Formula  Case  Functional  Remark  Result
SnS₂/SnS₂ bilayer in AbC CbA registry with the top layer rotated in plane by 180°  biaxial strain of -4%, stacking sequence read from the bottom up, capital letters denote anions  rev-vdW-DF2  not checked against measurements; sensitive to the choice of valence shells  E_tot − E_tot(AbC AcB stacking) 67.39 meV per unit cell; van der Waals gap (distance between facing atomic planes) 3.652 angstrom
an antiparallel bilayer of PtSe2 on HfSe2 midway between AbC AcB and AbC BaC stacking  sites lettered from the bottom, anions in capitals, strained to a common lattice  DFT (LDA)  not checked against measurements  E_tot − E_tot(AbC AcB stacking) 28.29 meV per unit cell; van der Waals gap (distance between facing atomic planes) 3.009 angstrom; ΔV (top vacuum − bottom vacuum) -56.3 mV